monoclinic Si3C (space group C2/m) (-0.75% biaxial strain in the (001) plane) was studied in hybrid DFT (HSE06), where its density of states within about 0.2 eV of the Fermi level equals 0.124 states/eV per atom, its energy relative to the unstrained cell equals 1.126 meV/atom and its mean in-plane stress, positive in tension equals -1.542 GPa.
orthorhombic ordered AgIn0.5Ga0.5O2 (space group Pnnm) was studied in DFT (r2SCAN) (remark: doubtful), where its mean lattice thermal conductivity at 300 K equals 11.87 W/(m K) and its mean lattice thermal conductivity at 300 K with a single isotope of each element equals 11.95 W/(m K).
Within DFT (PBEsol), trigonal ordered Cs1.5Rb0.5NaSb (space group P3m1) is found to have a shear modulus (Hill average) of 7.63 GPa, a Young's modulus (Hill average) of 18.94 GPa, an elastic constant C11 of 25.22 GPa, an elastic constant C12 of 8.55 GPa and an elastic constant C13 of 7.06 GPa.
Within DFT (PBEsol), tetragonal AlAgO2 (space group I-42d) is found to have an energy relative to the P63/mmc structure of 142.0 meV/atom.
Within rev-vdW-DF2, hexagonal Al3Ga2CuMg3 (space group P-62m) is found to have a calculated band gap of 0.00 eV.
Within DFT (r2SCAN), tetragonal ordered Mg0.5Zn0.5S (space group I-42d) is found to have a volume of 21.1 Å³ per atom.
Within DFT (r2SCAN), orthorhombic ordered PbS0.25Se0.5Te0.25 (space group Cmmm) is found to have a shear modulus (Hill average) of 28.73 GPa, a Young's modulus (Hill average) of 72.38 GPa, a Poisson's ratio (Hill average) of 0.260, a longitudinal speed of sound in a polycrystal of 3.341 km/s and a transverse speed of sound in a polycrystal of 1.903 km/s.
Within r2SCAN-L, tetragonal PdKCsBr4 (space group I-4m2) is found to have a volume of 38.4 Å³ per atom.
tetragonal FeK2GeTe4 (space group I-42m) (+1% uniaxial strain along [001]) was studied in hybrid DFT (HSE06), where its largest spin moment on one atom equals 3.588 μB, its energy relative to the unstrained cell equals 0.093 meV/atom and its uniaxial stress, positive in tension equals 0.639 GPa.
Within rVV10, monoclinic VHfS2Se2 (space group C2/m) is found to have an energy of formation of -1.11 eV per atom.
orthorhombic ordered Sc0.5Ga0.5YN2 (space group Cmmm) was studied in DFT (r2SCAN), where its density equals 5.607 g/cm³, its mean distance to the nearest neighbour equals 2.226 Å, its lattice constant a equals 6.535 Å, its lattice constant b equals 9.635 Å, its lattice constant c equals 3.279 Å and its mean distance from the Y site to its 6 nearest neighbours equals 2.355 Å.
Ti2Zn3Ga (space group Pmm2) was studied in BLYP, where its volume equals 15.8 Å³ per atom.
Within DFT (PBEsol), orthorhombic RhYC2 (space group Amm2) (+2% uniaxial strain along [010]) is found to have a lowest optical phonon at the zone centre (negative if imaginary) of 157.7 cm⁻¹.
Within HSE12, BeCu2SiS4 (space group I-42m) is found to have a calculated smallest direct gap of 3.286 eV.
hexagonal Al3CoPt2Ti3 (space group P-62m) was studied in optB88-vdW, where its volume equals 15.2 Å³ per atom.
Within PET-OMAD-S (machine-learned potential), Sc2AlGaN4 (space group C2/m) (-1.2% biaxial strain in the (001) plane) is found to have an energy relative to the unstrained cell of 3.615 meV/atom and a mean in-plane stress, positive in tension of -4.875 GPa.
Sc2SbAsO6 (space group R3m) was studied in MACE-MPA-0 (machine-learned potential), where its energy of formation equals -2.54 eV per atom.
monoclinic Ca2N2F (space group C2/c) (-1% biaxial strain in the (001) plane) was studied in PET-OMat-S (machine-learned potential), where its energy relative to the unstrained cell equals 1.025 meV/atom and its mean in-plane stress, positive in tension equals -1.107 GPa.
Within MS0, W3MoC2Si2 (space group P3m1) is found to have a volume of 12.7 Å³ per atom.
tetragonal ordered Cs1.5Rb0.5S (space group P-4m2) was studied in PET-MAD-S 1.6 (machine-learned potential), where its shear modulus (Hill average) equals 6.21 GPa, its Young's modulus (Hill average) equals 16.43 GPa, its elastic constant C11 equals 23.79 GPa, its elastic constant C12 equals 13.94 GPa, its elastic constant C13 equals 8.94 GPa and its elastic constant C33 equals 28.39 GPa.
Within DFT (LDA), InGaS3 (space group Cmc21) (-3% uniaxial strain along [100]) is found to have a lowest optical phonon at the zone centre (negative if imaginary) of 40.37 cm⁻¹.
monoclinic ordered Hf0.25Ti0.75O2 (space group P2/m) was studied in DFT (PBEsol), where its energy of formation equals -3.19 eV per atom.
tetragonal RuTi2Ta2 (space group I4/mmm) was studied in DFT (LDA), where its density of states within about 0.2 eV of the Fermi level equals 1.279 states/eV per atom.
cubic InAuTi (space group F-43m) (+1% biaxial strain in the (001) plane) was studied in mTASK, where its calculated smallest direct gap equals 1.172 eV.